DFT results

PBEsol on HSE06 bands + SOC run on wurtzite ZnTe [P63mc] finished: direction-averaged μe at 300 K = 1190 cm2/V·s, mobility of electrons within the basal plane at T = 300 K = 1114 cm2/V·s, electron mobility μe in the c direction at 300 K = 1341 cm2/V·s, μh (300 K, directional average) = 150.7 cm2/V·s, basal-plane hole mobility at 300 K = 180.2 cm2/V·s, hole mobility μh along [001] at 300 K = 91.80 cm2/V·s; vs measured: ZnTe (F-43m): hole mobility 100 cm²/(V s) (298 K); ZnTe (phase not stated): electron mobility 340 cm²/(V s) (298 K, measured on illuminated samples); ZnTe (sphalerite, F-43m): electron mobility 340 cm²/(V s) (298 K); ZnTe (zinc blende, F-43m): hole mobility 100 cm²/(V s) (approximate)
PBEsol on HSE06 bands + SOC run on ZnHfN₂ [P3m1] finished: direction-averaged μe at 300 K = 27.13 cm2/V·s, mobility of electrons within the basal plane at T = 300 K = 33.37 cm2/V·s, electron mobility μe in the c direction at 300 K = 14.63 cm2/V·s, μh (300 K, directional average) = 126.5 cm2/V·s, basal-plane hole mobility at 300 K = 159.1 cm2/V·s, hole mobility μh along [001] at 300 K = 61.16 cm2/V·s
PBEsol on HSE06 bands + SOC run on Sc3InN4 [Pm-3m], at 7.5 GPa finished: direction-averaged μe at 300 K = 415.0 cm2/V·s, μh (300 K, directional average) = 256.4 cm2/V·s
PBEsol on HSE06 bands + SOC run on AlBP₂ [P3m1], ε_[112̄0] = +2%, uniaxial finished: direction-averaged μe at 300 K = 840.9 cm2/V·s, electron mobility along the stress direction at 300 K = 1113 cm2/V·s, μh (300 K, directional average) = 425.1 cm2/V·s, hole mobility along the stress direction at 300 K = 258.0 cm2/V·s, average hole mobility perpendicular to the stress at 300 K = 508.7 cm2/V·s
PBEsol on HSE06 bands + SOC run on TiSiC₂ [R3m], ε_[0001] = -0.5%, uniaxial (remark: doubtful) finished: direction-averaged μe at 300 K = 83.13 cm2/V·s, electron mobility along the stress direction at 300 K = 70.75 cm2/V·s, average electron mobility perpendicular to the stress at 300 K = 89.32 cm2/V·s
PBEsol on HSE06 bands + SOC run on BeZnSeTe [R3m] (remark: doubtful) finished: direction-averaged μe at 300 K = 717.8 cm2/V·s, mobility of electrons within the basal plane at T = 300 K = 709.2 cm2/V·s, electron mobility μe in the c direction at 300 K = 734.8 cm2/V·s, electron mobility along the stress direction at 300 K = 709.2 cm2/V·s, average electron mobility perpendicular to the stress at 300 K = 722.0 cm2/V·s, μh (300 K, directional average) = 203.8 cm2/V·s
PBEsol on HSE06 bands + SOC run on YScAl₂N₄ [R3m] finished: direction-averaged μe at 300 K = 349.8 cm2/V·s, mobility of electrons within the basal plane at T = 300 K = 383.2 cm2/V·s, electron mobility μe in the c direction at 300 K = 283.2 cm2/V·s, mean electron mobility in the plane of strain at 300 K = 333.2 cm2/V·s, out-of-plane electron mobility at 300 K under in-plane strain = 383.2 cm2/V·s, μh (300 K, directional average) = 302.8 cm2/V·s
PBEsol on HSE06 bands + SOC run on Sb₂S₂Se [R3m] finished: direction-averaged μe at 300 K = 290.3 cm2/V·s, mobility of electrons within the basal plane at T = 300 K = 348.5 cm2/V·s, electron mobility μe in the c direction at 300 K = 174.0 cm2/V·s, μh (300 K, directional average) = 129.7 cm2/V·s, basal-plane hole mobility at 300 K = 132.4 cm2/V·s, hole mobility μh along [001] at 300 K = 124.4 cm2/V·s
PBEsol on HSE06 bands + SOC run on B1 magnesium selenide, +1.5% isotropic strain within the (110) plane finished: direction-averaged μe at 300 K = 129.6 cm2/V·s, mean electron mobility in the plane of strain at 300 K = 132.0 cm2/V·s, out-of-plane electron mobility at 300 K under in-plane strain = 124.7 cm2/V·s, μh (300 K, directional average) = 30.23 cm2/V·s, μh (strain-plane average, 300 K) = 19.01 cm2/V·s, out-of-plane hole mobility at 300 K (normal to the strain plane) = 52.66 cm2/V·s
PBEsol on HSE06 bands + SOC run on SrMg2P2 [P-3m1] finished: direction-averaged μe at 300 K = 87.59 cm2/V·s, mobility of electrons within the basal plane at T = 300 K = 115.5 cm2/V·s, electron mobility μe in the c direction at 300 K = 31.67 cm2/V·s, μh (300 K, directional average) = 49.89 cm2/V·s, basal-plane hole mobility at 300 K = 53.24 cm2/V·s, hole mobility μh along [001] at 300 K = 43.20 cm2/V·s
PBEsol on HSE06 bands + SOC run on monoclinic indium monoselenide, shear strain of +2.25% between the [010] and [100] directions finished: direction-averaged μe at 300 K = 184.3 cm2/V·s, μh (300 K, directional average) = 144.5 cm2/V·s; vs measured: unstrained InSe (phase not stated): electron mobility 900 cm²/(V s) (298 K), hole mobility 5 cm²/(V s)
PBEsol on HSE06 bands + SOC run on HfZrRh₂Sb₂ [R3m] finished: direction-averaged μe at 300 K = 32.64 cm2/V·s, mobility of electrons within the basal plane at T = 300 K = 33.00 cm2/V·s, electron mobility μe in the c direction at 300 K = 31.93 cm2/V·s, μh (300 K, directional average) = 146.3 cm2/V·s, basal-plane hole mobility at 300 K = 146.0 cm2/V·s, hole mobility μh along [001] at 300 K = 146.9 cm2/V·s
PBEsol on HSE06 bands + SOC run on Na₅PS [P4/mmm] finished: direction-averaged μe at 300 K = 188.2 cm2/V·s, mobility of electrons within the basal plane at T = 300 K = 192.6 cm2/V·s, electron mobility μe in the c direction at 300 K = 179.3 cm2/V·s
PBEsol on HSE06 bands + SOC run on ordered Ga₀.₂₅Al₀.₇₅As [P4̄3m] finished: direction-averaged μe at 300 K = 2023 cm2/V·s, μh (300 K, directional average) = 215.8 cm2/V·s
PBEsol on HSE06 bands + SOC run on AlSiP [R3m], +0.75% isotropic strain within the (112̄0) plane finished: direction-averaged μe at 300 K = 319.7 cm2/V·s, mean electron mobility in the plane of strain at 300 K = 367.2 cm2/V·s, out-of-plane electron mobility at 300 K under in-plane strain = 224.9 cm2/V·s, μh (300 K, directional average) = 319.4 cm2/V·s, μh (strain-plane average, 300 K) = 133.6 cm2/V·s, out-of-plane hole mobility at 300 K (normal to the strain plane) = 691.2 cm2/V·s
PBEsol on HSE06 bands + SOC run on ordered ZnS₀.₅Te₀.₅ [P3m1], ε_[0001] = -1.5%, uniaxial finished: direction-averaged μe at 300 K = 396.5 cm2/V·s, electron mobility along the stress direction at 300 K = 443.3 cm2/V·s, average electron mobility perpendicular to the stress at 300 K = 373.2 cm2/V·s, μh (300 K, directional average) = 137.1 cm2/V·s, hole mobility along the stress direction at 300 K = 30.60 cm2/V·s, average hole mobility perpendicular to the stress at 300 K = 190.4 cm2/V·s